DFT results

PBEsol (partly with r2SCAN force constants) + T-matrix and Boltzmann transport predicts that a substitutional Zn impurity at the C site in 4H-SiC (4H, C(h) site, neutral charge state, 2 unpaired electrons, directionally averaged) (remark: the same calculation in r2SCAN missed its lab check; leaves out scattering by the defect's spin or reorientation; may not be converged in the phonon mesh; from a small supercell, whose images affect the defect strongly; sensitive to a small gap between the defect's levels) has a defect concentration nd that lowers κL by 10% at 300 K of 8.7e+17 cm⁻³ and a defect concentration nd that lowers κL by 50% at 300 K of 2e+19 cm⁻³.